Calculated properties

Compound & Space group & System & Functional & Remark & Result \\
\hline
4H-SiC & - & Gd replacing Si, on the 2a site with 4 C neighbours at a mean 1.88 Å & DD-RSH-CAM & this method missed its lab check on levels & emission bandwidth at room temperature for electron capture by a center of charge 0 0.48 eV \\
aluminum arsenide AlAs & - & Hf replacing Al & HSE06 hybrid DFT & this method missed its lab check on levels & emission linewidth at room temperature for hole capture by the 0 charge state 0.22 eV \\
cubic BAs & F-43m & Cl on As's site & HSE06 hybrid DFT & - & emission bandwidth at room temperature for electron capture by a center of charge +1 0.20 eV \\
wurtzite CdS & #186 & Zn at an interstitial site & HSE06 hybrid DFT & a lower state may be missing; a charge may not be stable; this method missed its lab check on levels & emission linewidth at room temperature for hole capture by the +1 charge state 0.48 eV \\
rutile SnO$_{2}$ & #136 & Y replacing Sn & HSE06 hybrid DFT & a lower state may be missing; not checked against measurements & emission bandwidth at room temperature for electron capture by a center of charge 0 0.69 eV \\
cubic SrTiO3 & Pm-3m & Cu on Ti's site & DD-RSH-CAM & this method missed its lab check on levels & emission bandwidth at room temperature for electron capture by a center of charge -1 0.83 eV \\